DFT results

alpha-Al2O3, aluminum-site yttrium adjacent to aluminum-site magnesium (YAl–MgAl), charge +1, spin 1, about C1 symmetry, nucleus: Al with 6 O at 1.83 to 2.01 Å, 1.88 Å from the atom with the most spin by PBEsol on HSE06 geometries (remark: the isotropic part lacks core polarization) => isotropic ²⁷Al hyperfine coupling a -9.04 MHz, axial ²⁷Al hyperfine coupling b (A∥ = a + 2b) 0.32 MHz